Computed values

Compound & Space group & Case & Method & Result \\
\hline
Zn2Cd4SeTe5 & P3m1 & -3% biaxial strain in the (0001) plane & PBEsol & energy relative to the unstrained cell 14.54 meV/atom; mean in-plane stress, positive in tension -2.576 GPa \\
MgZn4SSe4 & I-4m2 & +1% uniaxial strain along [001] & vdW-DF3-opt2 & energy relative to the unstrained cell 0.238 meV/atom; uniaxial stress, positive in tension 0.451 GPa \\
SrMg₂As₂ & P3̄m1, no. 164 & +3% uniaxial strain parallel to [0001] & PBEsol & energy relative to the unstrained cell 5.326 meV/atom; uniaxial stress, positive in tension 2.339 GPa \\
ordered Si₀.₅Ge₀.₅O₂ & P1, no. 1 & +1% (100) biaxial strain, out-of-plane dimension fixed & PBEsol & energy relative to the unstrained cell 0.630 meV/atom; mean in-plane stress, positive in tension 0.762 GPa \\
CdZn₃Hg₂S₅Se & Cm, no. 8 & biaxial ε∥ = +1.2%, (001) plane & r²SCAN & energy relative to the unstrained cell 2.297 meV/atom; mean in-plane stress, positive in tension 1.326 GPa \\
TaPtSe₃Te & Cm, no. 8 & biaxial ε∥ = -1.2%, (100) plane & vdW-DF-cx & energy relative to the unstrained cell 2.855 meV/atom; mean in-plane stress, positive in tension -1.651 GPa \\
phi-AgIn₂ & I4/mcm, no. 140 & biaxial ε∥ = -3%, (110) plane & PET-OMAD-S (machine-learned potential) & energy relative to the unstrained cell 11.11 meV/atom; mean in-plane stress, positive in tension -2.945 GPa \\
Si & C2/m, no. 12 & biaxial ε∥ = +4.5%, (001) plane & PET-OMAD-S (machine-learned potential) & energy relative to the unstrained cell 36.04 meV/atom; mean in-plane stress, positive in tension 5.879 GPa \\